Simulation summary

At the mTASK level, 4H-SnS₂ (uniaxial strain ∥ [112̄0]: +1%) shows a median energy of the optical transitions of 7.254 eV.